According to r²SCAN-L, Ba₂FeSbO₆ (Fm3̄m) (remark: not the ground state; doubtful) has a hole effective mass (harmonic mean over directions) of 0.716 m_e. According to v2-sregTM, TiSi₄C₅ (I4̄) (remark: doubtful) has a hole effective mass (harmonic mean over directions) of 1.228 m_e. According to PBEsol, Zn3BiI3 (Pm) (remark: doubtful: the gap is so narrow that the bands may be inverted) has a hole effective mass (harmonic mean over directions) of 0.080 m_e. According to BLYP, Rb₂LaBiTe₂S₂ (P2/m) has a hole effective mass (harmonic mean over directions) of 0.382 m_e. At the r2SCAN level, CaC₂N₂SeS (P1̄) (remark: doubtful: it relaxed to a cell whose proportions differ from the given one's by over 8%) shows a hole effective mass (harmonic mean over directions) of 1.710 m_e, a highest Gamma-point phonon wavenumber of the calculated cell of 2080 cm^-1 and an energy relative to the composition-weighted average of CaC₂N₂S₂ and CaC₂N₂Se₂ in their C2/c forms of 2.388 meV/atom. At the PBEsol+U level, MgBe₂ZnSe₂S₂ (P2) shows a hole effective mass (harmonic mean over directions) of 0.478 m_e, a shear modulus (VRH average) of 34.04 GPa, an E_VRH of 88.32 GPa, a highest Gamma-point phonon wavenumber of the calculated cell of 537.0 cm^-1, an energy relative to the composition-weighted average of MgBe₂ZnSe₄ and MgBe₂ZnS₄ in their P4̄2m forms of 10.36 meV/atom and a ν_H of 0.297. According to vdW-DF-cx, Rb₃NaAuICl₂ (Pm) has a hole effective mass (harmonic mean over directions) of 2.277 m_e. According to SCAN, MgHfIrAl (F-43m) has a hole effective mass (harmonic mean over directions) of 0.589 m_e. According to mBEEF, half-Heusler HfRhAs has a hole effective mass (harmonic mean over directions) of 0.247 m_e. According to LDA, Al2GaP3Ge3S3 (P31m) has a hole effective mass (harmonic mean over directions) of 0.312 m_e, an energy relative to the composition-weighted average of AlPGeS and GaPGeS in their P3m1 forms of -2.711 meV/atom and a highest Gamma-point phonon wavenumber of the calculated cell of 441.9 cm^-1. According to r²SCAN+rVV10, ZnGeTe₂ (R3m) has a hole effective mass (harmonic mean over directions) of 0.570 m_e. According to PBEsol, Li₂SnGeBr₆ (R3) has a hole effective mass (harmonic mean over directions) of 0.909 m_e, a shear modulus (VRH average) of 7.08 GPa, an E_VRH of 18.65 GPa, an elastic modulus C11 of 26.66 GPa and an elastic modulus C12 of 14.72 GPa. According to r²SCAN+D4, CaAl2Te4 (P4/nbm) has a hole effective mass (harmonic mean over directions) of 0.512 m_e. At the PBEsol level, K₂O (P4₂/mnm) (remark: doubtful) shows a hole effective mass (harmonic mean over directions) of 3.786 m_e. According to r2SCAN, LuSb₂O₄Cl (P4/mmm) has a hole effective mass (harmonic mean over directions) of 0.809 m_e. At the TASK level, Mg₂Zn₃SSe₄ (R3m) shows a hole effective mass (harmonic mean over directions) of 0.519 m_e. At the OFR2 level, In₂MnMgF₆ (Fm3̄m) (remark: doubtful) shows a hole effective mass (harmonic mean over directions) of 7.011 m_e. At the rMS-RPBEl level, Mo₃Te₅Se (R3) shows a hole effective mass (harmonic mean over directions) of 0.593 m_e. At the rSCAN level, Li₂AuI (Fm3̄m) shows a hole effective mass (harmonic mean over directions) of 0.141 m_e. At the r2SCAN level, AuCuAl₂Se₄ (I4̄) shows a hole effective mass (harmonic mean over directions) of 0.470 m_e. According to r2SCAN, Mg₄InGaSb₂N₈ (Pm) has a hole effective mass (harmonic mean over directions) of 0.523 m_e, a highest Gamma-point phonon wavenumber of the calculated cell of 725.8 cm^-1 and an energy relative to the composition-weighted average of Mg₂InSbN₄ and Mg₂GaSbN₄ in their Pmn21 forms of 8.495 meV/atom. At the optB88-vdW level, RbAlSi (P-6m2) (remark: doubtful) shows a hole effective mass (harmonic mean over directions) of 0.243 m_e. According to r2SCAN, KRbAg2O4 (Amm2) (remark: doubtful) has a hole effective mass (harmonic mean over directions) of 4.043 m_e. According to vdW-DF-cx, Ca₃SrO₄ (Cmmm) has a hole effective mass (harmonic mean over directions) of 0.828 m_e.